Calculated properties

## ScAlCO [R-3m, rhombohedral]
SevenNet-l3i5+D3(BJ) (machine-learned potential) results
ΔHf: -1.8 eV/atom

## In₂MnSnS₄ [I-42m, tetragonal]
r2SCAN results
mean atomic volume: 25 Å³/atom